reaction Ir(MeCp)(cod)* → Ir(cyclo[CCH2CH2CHCHCH2CH2CH])(MeCp)* + H* on Ir(211) precovered with 5.5 H per nm², 1.82 nm² cell, cod: 1,5-cyclooctadiene by harmonic transition-state theory on optB88-vdW//rev-vdW-DF2 (remark: the same calculation in rev-vdW-DF2 missed its lab check on clean surfaces' barriers; an adsorbate's ring lies on the surface, and has nearly left its metal; the barrier may be far too high, as the path may not begin at the reactant's lowest pose; may be too fast, as any rise to the separated fragments isn't counted) => log10 of the forward rate constant in s⁻¹ (200 °C) 5.0, log10 of the forward rate constant in s⁻¹ (300 °C) 6.3, log10 of the forward rate constant in s⁻¹ (400 °C) 7.2
the reaction CH2CH* → CH2C* + H* on Rh(100) by harmonic transition-state theory on rev-vdW-DF2 (remark: this method missed its lab check on barriers) => log10 of the forward rate constant in s⁻¹ (200 °C) 9.5, log10 of the forward rate constant in s⁻¹ (300 °C) 10.2, log10 of the forward rate constant in s⁻¹ (400 °C) 10.7, log10 of the backward rate constant in s⁻¹ (300 °C, per site at unit coverages) 6.0